DFT results

compound, case, functional, remark, E_vac − E_CBM [eV]
WMoSe4, "sheet, -1.2% biaxial strain in its plane", HSE06@PBE, "doubtful: the step to a band edge, which was taken from another method's bands, may not hold here", 3.26